formula	symmetry	system	theory	remark	result
6L WS2 (AbA/BcB/CaC/AbA/BcB/AbA)	-	registry given bottom first, anions in caps	rev-vdW-DF2 with spin-orbit coupling	not checked against measurements	share of the conduction band minimum on layer 5 from the bottom 2 %; share of the conduction band minimum on layer 6 from the bottom 0.00 %
interstitial Cu near the interface of SiO2 on Si(001) (model 2)	-	2.7 Å into the Si from interface 1, bonded to 1 O + 6 Si at charge +1, bonded to 1 O + 1 Si at charge -1	HSE06	one site in one model; includes a wider rearrangement of the stack; its depth differs with its charge	effective correlation energy U (charge 0) -0.30 eV
a-InGaZnO (In:Ga:Zn = 1:3:6)	-	H atom (neighbours Zn at 1.75 Å (which has 3 O), In at 1.91 Å (5 O); nearest O at 2.40 and 2.52 Å) at an O vacancy holding two H (charge 0; as two H on metals; the missing O was bonded to 1 Ga and 3 Zn; nearest metals Ga at 1.6 Å, Zn at 2.1 Å, Zn at 2.2 Å, Zn at 2.7 Å and Zn at 3.4 Å)	HSE06 on r2SCAN geometries	such values missed their lab check, which had only other elements; a learned potential made the glass; the sign means little, as η is near 1	quadrupole coupling C_Q of ²H 0.033 MHz; field-gradient asymmetry η 0.97
gas-phase dissociative electron capture by MoCl5(py) giving MoCl4(py)⁻ and atomic Cl	-	py: pyridine	B2GP-PLYP-D3(BJ)//ωB97X-D3(BJ)	not checked against measurements	thermochemical threshold energy at 0 K -0.42 eV
hydroxylated (0001) surface of α-Al2O3 with a bridging OH density of 15.3 nm⁻²	-	surface O atom (bonded to H and 2 Al, and to Ga of the adsorbate; 0.1 Å above the adsorbate-free surface's top heavy atom) beside the adsorbed product of the step O-H* + O-GaEt2* → (O)2GaEt* + C2H6 (earlier: GaEt3 binds at O-H and loses Et as C2H6), adsorption density 0.73 nm⁻²	HSE06 ΔSCF on r2SCAN+rVV10 geometries	its lab check passed, but had no case like this; the product may have lower forms	core-level O 1s binding energy (from the vacuum level of the adsorbate-free surface, calibrated to one measured line) 536.71 eV; core-level O 1s binding-energy shift (relative to the substrate's own line) 2.56 eV
4H-SiC	-	silver-on-silicon substitution, 4H polytype, charge -1, spin 1, on the hexagonal site of Si, about C3v symmetry, nucleus: C with 4 Si at 1.88 to 1.89 Å, 2.91 Å from the atom with the most spin, mean of 3 alike	HSE06	-	isotropic ¹³C hyperfine coupling a 3.62 MHz; axial ¹³C hyperfine coupling b (A∥ = a + 2b) 1.09 MHz; net spin on the atom (in its Voronoi cell) 0.018 electrons; net s spin on the atom (in its PAW sphere) 0.001 electrons; net p spin on the atom (in its PAW sphere) 0.010 electrons
pristine rutile GeO2(110) after substitution of 2 Br for each of 0.9 O/nm²	-	surface unit cell of 1.07 nm²	r2SCAN+rVV10	from a provisional projection; sensitive to the slab's thickness	mean Br-Ge ICOHP (added Br bonded to 1 Ge) -6.03 eV; mean Br-Ge bond order ICOBI (added Br bonded to 1 Ge) 0.85
a (100) superlattice of anatase TiO2 and ZrO2	-	2 and 2 cation planes in turn, stress-free, space group P2/c, the ideal anatase cell's axes, single domain at 0 K and fixed strain	r2SCAN+rVV10 with PBEsol's Born charges and ε∞	this method missed its lab check	mean static permittivity 36.6; static permittivity normal to the layers 27.3; static permittivity along a 27.3; static permittivity along b 57.1; static permittivity along c 25.4
cubic GaAs	-	manganese-on-gallium substitution, charge -1, spin 5/2, about Td symmetry, nucleus: Ga with 4 As at 2.44 to 2.46 Å, 8.03 Å from the atom with the most spin, mean of 12 alike	DD-PBE0 on HSE06 geometries	-	net spin on the atom (in its Voronoi cell) 0.002 electrons
the gas-phase ligand exchange TaI5 + SiH(CH3)3 → TaHI4 + SiI(CH3)3	-	-	PW6B95-D3(BJ)//ωB97X-D3(BJ)	not checked against measurements	activation enthalpy at 298 K (from separated reactants, singlet path) 31.9 kJ/mol
clean Cu(110) + 2.8 N/nm²	-	recoil ejection of N from the surface, outward normal impulse on the nitrogen atom, bound to the surface via 4 copper neighbors and recessed 0.02 Å from the highest atom, recoil energy 5.247 eV, one trajectory in a 0.72 nm² cell at 0 K	r2SCAN molecular dynamics	-	magnetic moment within the N's atomic spheres (at 6.47 fs) 0.00 μB; magnetic moment within the N's atomic spheres (at 13.75 fs) 0.65 μB; magnetic moment within the N's atomic spheres (at 21.32 fs) 0.96 μB; magnetic moment within the N's atomic spheres (at 34.54 fs) 1.62 μB; magnetic moment within the N's atomic spheres (at 51.32 fs) 1.77 μB; magnetic moment within the N's atomic spheres (at 76.58 fs) 1.86 μB
gas-phase insertion MoH2(EtCp)2 + SiH2 → MoH(EtCp)2(SiH3)	-	-	ωB97M-V//ωB97X-D3(BJ)	this method missed its lab check on activation energies	transition-state enthalpy at 298 K (relative to the separated reactants, singlet path, step 2 of 2) -75.4 kJ/mol
β-Si3N4(0001) surface terminated with 6.0 NH2 and 6.0 NH per nm²	-	band of the C-C stretch of CH bonded to two C and Ru (the lower in wavenumber of 2 such; one mode per cell) at the reacting site after the step N-H* + RuCp2 → N-Ru(C5H5)* + CpH, 1.5 nm² supercell	PBEsol	not checked against measurements; the product may have lower forms	infrared intensity (per cell, field normal to the surface) 8.8 km/mol
additional molybdenum atom in the amorphous Y2Si2O7 matrix	-	ground-state site in each structural model, averaged over models	r²SCAN	not checked against measurements; a learned potential made the glass	transition level above valence band (+5/+4) 0.73 eV; transition level above valence band (+4/+3) 1.46 eV; transition level above valence band (+3/+2) 2.40 eV; transition level above valence band (+2/+1) 2.93 eV; transition level above valence band (+1/0) 3.47 eV
amorphous InGaZnO4 of low density (5.24 g/cm³)	-	O atom (bonded to 2 In and 2 Zn; 2.96 Å from the defect) at an O vacancy holding two H (charge 0; as two H on metals; the missing O was bonded to 1 In, 1 Ga and 1 Zn; nearest metals Ga at 1.7 Å, Zn at 2.0 Å, In at 2.6 Å, Zn at 3.0 Å and In at 3.6 Å)	r²SCAN	such values missed their lab check; a learned potential made the glass; includes a lasting rearrangement of the glass	quadrupole coupling C_Q of ¹⁷O 3.44 MHz; field-gradient asymmetry η 0.69
bixbyite Dy2O3	-	interstitial titanium, under the most favourable growth conditions for the dopant, Δμ_Ti = 0 eV relative to the elemental phase	r2SCAN with HSE06 band edges	a lower state may be missing; the guest's 4f shell is frozen; not checked against measurements	formation energy with Fermi level at valence band top (charge +2) -5.28 eV; formation energy with Fermi level at valence band top (charge +1) -1.27 eV; formation energy with Fermi level at valence band top (charge 0) 3.96 eV; formation energy with Fermi level at valence band top (charge -2) 15.42 eV
HF2⁻ attack on a Si(OH)3-OSi(OH)2F cluster representing SiO2 with Si–O bond rupture in aqueous medium	-	3 extra explicit H2O, [etchant] = 1 M, associative pathway	B3LYP-D4/C-PCM	this method missed its lab check	Gibbs energy rise at 25 °C (between the two points that set ωB97M-V's barrier) 60.1 kJ/mol
zinc-blende GaP	F-43m	N on P's site next to Si on Ga's site, charge 0, C3v symmetry, local vibrational mode: the highest of 2, shared by the defect's N and Si	PBEsol at r2SCAN's lattice	-	harmonic wavenumber (64-site cell, one k-point) 551 cm-1
a shorted capacitor of polar (Pca21) ZrO2 (001) between RhAl(110) electrodes	-	8 cation planes thick, CsCl-type RhAl strained to fit the film, abrupt single-domain model, polarization counted from cubic fluorite, polarized from bottom to top, with one O moved from the film's outermost layer into the electrode at the top interface, one per 80 Å², neutral cell, planes counted from the interface that the polarization points away from	r2SCAN+rVV10	not checked against measurements; an electrode reconstructed; the defect may be spread over several sites	mean cation Bader charge in cation plane 1 2.56 e; mean cation Bader charge in cation plane 2 2.68 e; mean cation Bader charge in cation plane 3 2.68 e; mean cation Bader charge in cation plane 4 2.68 e; mean cation Bader charge in cation plane 5 2.68 e; mean cation Bader charge in cation plane 6 2.68 e
InSb (F-43m) with Mg on 6.25% of the In sites (9.0×10²⁰ cm⁻³)	-	periodic array of neutral dopants, at the undoped r2SCAN+rVV10 lattice	r²SCAN	the same calculation in HSE06 missed its lab check	change from spin-orbit coupling in the optical effective mass (undoped host with as many holes in rigid bands) 28 %
O diffusion along the coherent interface of Cu(111) with two sheets of h-BN	-	lattices matched 1:1 by surface cells, in-plane rotation 0°, BN lattice strained to fit by 0.7% and 0.7%	RPBE+D4	the same calculation in r2SCAN missed its lab check; an idealized interface	activation energy including any defect formation (along [-101]) 0.65 eV; activation energy including any defect formation (along [1-21]) 0.65 eV; activation energy in the easiest direction minus the bulk's 0.07 eV; activation energy in the easiest direction minus the bulk's, plus the segregation energy -2.36 eV
bare (0001)-oriented cobalt surface	-	ordered monolayer of the phosphonic acid C18H39O3P (R-PO(OH)2 → RPO3* + H2, R = octadecyl), Γ = 4.76 molecules nm⁻², 1/cell	optB88-vdW on rev-vdW-DF2 geometries	not checked against measurements	reaction energy per molecule (from the uncoated surface and the gas, negative if favourable) -3.65 eV
adsorbate-free wurtzite-type ZnO(10-10)	-	F atom (in F5Mo; bonded to Mo, and to Zn of the surface; F-Mo 2.09 Å, F-surface Zn 1.94 Å) of reacted MoF6 (split into F5MoO (with O from the slab, on Zn) and F (on Zn)), adsorption density 0.75 nm⁻²	PBEsol ΔSCF on r2SCAN+rVV10 geometries	not checked against measurements; other products may be lower	core-level F 1s binding-energy shift (relative to F bonded to Mo in gaseous MoF6) -3.44 eV
a free-standing (100) film of 6 cation layers cut from polar orthorhombic (Pca21) HfO2	-	polar axis c, 1×2 cell, bare, doped with 1 Nb for Hf and 1 N for O per 51 Å² cell, dopants in the second cation layer	PBEsol on r2SCAN+rVV10 geometries	the same calculation in r2SCAN+rVV10 missed its lab check; the doped film is only metastable; the doped film is only metastable with the dopants in the middle	segregation energy from the film's middle (negative if favorable) -0.166 eV per Nb